DFT results

the aqueous cleavage of the Si-O bond of Si(OSi(OH)3)F2-OSi(OH)3 (a cluster model of SiO2) by F⁻ (plus 3 explicit H2O, etchant conc. 1 M, proceeding associatively) was studied in PBE0-D3(BJ)/SMD//B3LYP-D4 (remark: this method missed its lab check; in ωB97M-V/SMD it lies below a neighboring minimum, so is no barrier from that side), where its fourth transition-state free energy with respect to infinitely separated reactants (hydrogen transfer, 25 °C) equals 27.7 kJ mol⁻¹ and its G(TS5, Si–O cleavage) − G(separated reactants) at 25 °C equals 29.1 kJ mol⁻¹. Within r²SCAN-D4/SMD//B3LYP-D4, aqueous Si-O scission with H3PO4 as the etching species (SiF3-OSi(OH)3 cluster for SiO2) (plus 3 explicit H2O, etchant conc. 1 M, proceeding associatively) (remark: this method missed its lab check) is found to have a fourth transition-state free energy with respect to infinitely separated reactants (hydrogen transfer, 25 °C) of 32.2 kJ mol⁻¹, a ΔG for forming the fourth intermediate, an adduct, from the isolated reactants at 25 °C of 29.7 kJ mol⁻¹, a G(TS5, Si–O cleavage) − G(separated reactants) at 25 °C of 34.1 kJ mol⁻¹ and a ΔG_PC relative to isolated reactants (T = 25 °C) of 4.9 kJ mol⁻¹.